DFT results

At the PBEsol ΔSCF on HSE06 geometries level, a Si atom (bonded to 1 H at 1.50 Å, 2 O at 1.64 Å and 1 Si at 2.28 Å; bonded to the added H; 0.4 Å into the amorphous SiO2 from the interface) at interstitial H (charge 0; spin moment 1 μB; 0.1 Å into the Si from the interface) in a stack of SiO2 on Si(001) (model 2) (remark: atoms' shifts narrowly missed their lab check; one small model of the interface; the mean of any spin-split line; the frozen core made Si's shifts 12% too large in test molecules) shows a Si 2p core-level shift (CLS) referenced to the same atom in the defect-free cell of -0.12 eV.